a-InGaZnO4 cooled at a rate of 3 × 10¹² K/s, O atom (neighbours Zn at 1.96 Å (which has 4 O), In at 2.04 Å (4 O), In at 2.13 Å (6 O), Zn at 2.15 Å (3 O); 2.62 Å from the defect) at an O vacancy (charge 0; the missing O was bonded to 1 In, 1 Ga and 2 Zn; nearest metals Zn at 1.7 Å, Ga at 1.8 Å, Zn at 2.3 Å, In at 2.4 Å and Zn at 2.9 Å) by r2SCAN ΔSCF (remark: not checked against measurements; a learned potential made the glass) -> O 1s BE shift vs. mean O BE of the defect-free film 0.27 eV
a-SiO2 slab with 4.1 surface OH per nm², reaction O-H* + HfCp2Me2 → O-Hf(C5H5)2Me* + CH4 (HfCp2Me2 = bis(cyclopentadienyl)dimethylhafnium) at a full inhibitor layer of bis(dimethylamino)dimethylsilane (bound by SiMe2(NMe2)2 + H* → SiC4H12N* + C2H7N; 2.1 per nm²), less one molecule per cell,, 1.45 nm² supercell, gas pressure 10 Pa by transition-state theory on HSE06-D3(BJ)//r2SCAN+rVV10 (remark: not checked against measurements; one patch of a glass that a learned potential made; the reference layer relaxed to a lower form; the slab has a lower form; with estimated vibrations) -> log10 of the net turnover frequency in s⁻¹ at 150 °C, neglecting competing reactions -1.0, log10 of the net turnover frequency in s⁻¹ at 250 °C, neglecting competing reactions -1.1, log10 of the net turnover frequency in s⁻¹ at 350 °C, neglecting competing reactions -1.2